First-principles data

- huntite-type yttrium gallium borate: DFT-HSE06 calculated min. direct gap 7.05 eV, calculated band-gap energy (incl. SOC) 6.77 eV
- TlLuGeTe3 (P21/m): r2SCAN+rVV10 calculated min. direct gap 0.91 eV, calculated band-gap energy (incl. SOC) 0.59 eV
- NpMg2Li3O6 (C2/m, No. 12): DFT-HSE06 calculated min. direct gap 3.17 eV
- RbNa2MnH6 (P21/c): DFT-HSE06 calculated min. direct gap 2.65 eV